| Crystal | Symmetry | Functional | Result |
|---|---|---|---|
| tetragonal BiThSb | P4/nmm, #129 | r²SCAN+rVV10 | interband ε2 (3 eV) 18; interband ε2 (5 eV) 11 |
| cubic ScCa6S8 | Fm-3m, #225 | r²SCAN | interband ε2 (0.5 eV) 15; interband ε2 (0.75 eV) 2.0; interband ε2 (1 eV) 2.2; interband ε2 (1.25 eV) 1.8; interband ε2 (1.5 eV) 0.28; interband ε2 (2 eV) 0.01 |
| orthorhombic IrHoSi | Pnma, #62 | r²SCAN | interband ε2 (3 eV) 12; interband ε2 (5 eV) 9.1 |
| hexagonal AlPd2Ba | P6_3/mmc, #194 | r²SCAN | interband ε2 (0.5 eV) 93; interband ε2 (0.75 eV) 35; interband ε2 (1 eV) 19; interband ε2 (1.25 eV) 12; interband ε2 (1.5 eV) 8.9; interband ε2 (2 eV) 6.9 |